DFT results

A surface Hf atom (bonded to 6 O, and to O of the adsorbate; 2.0 Å below the adsorbate-free surface's top heavy atom) beside intact adsorbed MoO2Cl2 on hydroxylated m-HfO₂(1̄11) surface with terminal OH, bridging OH and H₂O coverages of 2.3, 2.3 and 2.3 nm⁻² (surface concentration Γ = 0.76 nm⁻²) was studied in PBEsol ΔSCF on r²SCAN+rVV10 geometries (remark: its lab check passed, but had no case like this; its calibration, in a metal, may not carry over; a bond of the surface opens; less sure for a transition metal in a compound), where its core-level Hf 4f7/2 binding energy (from the vacuum level of the adsorbate-free surface, calibrated to one measured line) equals 20.70 eV.